1. V4Ir4C3 (space group R-3m), no spin: DFT-r2SCAN E_f -0.39 eV atom⁻¹
2. SrPt3Cu2 (space group P6/mmm): DFT-PBEsol E_f -0.49 eV atom⁻¹
3. Ba2ZnTeO6 (space group Fm-3m): DFT-HSE06 E_f -2.03 eV atom⁻¹
4. defect chalcopyrite CdAl2S4 (space group I-4): DFT-r2SCAN E_f -1.16 eV atom⁻¹
5. tetragonal Al₃Nb₅ (space group #140): r2SCAN+rVV10 E_f -0.30 eV atom⁻¹
6. monoclinic AlZnSr (space group #12): DFT-r2SCAN E_f -0.27 eV atom⁻¹
7. monoclinic InSb₂Se₃ (space group #12): r2SCAN+rVV10 E_f -0.27 eV atom⁻¹
8. monoclinic Sn₂Zn₂Sb₃As (space group #5): r2SCAN+rVV10 E_f -0.11 eV atom⁻¹
9. monoclinic MoNb₂Ti₃B₄ (space group #10): DFT-r2SCAN E_f -0.71 eV atom⁻¹
10. RbClF (space group I4/mmm): PBE0 E_f -1.86 eV atom⁻¹
11. monoclinic SnMgLa₂O₆ (space group #14): DFT-r2SCAN E_f -3.08 eV atom⁻¹
12. tetragonal GaNa₂BO₄ (space group #82), nonmagnetic calculation: DFT-r2SCAN E_f -2.20 eV atom⁻¹
13. Zn3Al2Te6 (space group C2): r2SCAN+rVV10 E_f -0.53 eV atom⁻¹
14. cubic Rh₃Mn (space group #221): r2SCAN+rVV10 E_f -0.22 eV atom⁻¹
15. monoclinic Ga₈Ag₇LiO₁₆ (space group #12): r2SCANh E_f -1.49 eV atom⁻¹
16. orthorhombic AlTa₃ (space group #63): DFT (LDA) E_f -0.14 eV atom⁻¹ [observed: AlTa3 (phase not stated): formation enthalpy -37.2 kJ/mol (298 K, Knudsen effusion mass spectrometry)]